Computed values

Task: estimate the DFT (r2SCAN) result for CaAu6Al3 in P1.
Answer: Ca 3d PDOS at E$_{F}$ (states/eV/Ca atom) 0.32, Au 5d PDOS at E$_{F}$ (states/eV/Au atom) 0.080 and Al 3p PDOS at E$_{F}$ (states/eV/Al atom) 0.43